crystal	symmetry	case	theory	lattice thermal conductivity (a) [W/(m K)]	lattice thermal conductivity (b) [W/(m K)]	lattice thermal conductivity (c) [W/(m K)]
ordered WSe1.5S0.5	P-6m2, no. 187	T/K = 300	r2SCAN+rVV10	77	77	1.3